First-principles data

| compound | case | functional | remark | result |
|---|---|---|---|---|
| silicon-doped tetragonal-phase HfO$_{2}$ (P42/nmc), doping level 6.25% of cation sites | in-plane lattice fixed to the polar phase's (111) plane at -3% biaxial strain, most stable orientation of this phase, one Hf$_{30}$Si$_{2}$O$_{64}$ special quasirandom structure | r²SCAN+rVV10 | the tetragonal cell is distorted, and is tetragonal only on average | effective coordination number around Si 4.0; average bond length of Si 1.667 Å; effective coordination number around Hf 6.5; average bond length of Hf 2.117 Å; effective coordination number around O 3.0; average bond length of O 2.061 Å |
| silicon-doped tetragonal-phase ZrO$_{2}$ (P42/nmc), doping level 6.25% of cation sites | in-plane lattice fixed to the polar phase's (001) plane at +2% biaxial strain, most stable orientation of this phase, one Zr$_{30}$Si$_{2}$O$_{64}$ special quasirandom structure | r²SCAN+rVV10 | the tetragonal cell is distorted, and is tetragonal only on average | effective coordination number around Si 4.0; average bond length of Si 1.673 Å; effective coordination number around Zr 6.1; average bond length of Zr 2.135 Å; effective coordination number around O 2.8; average bond length of O 2.077 Å |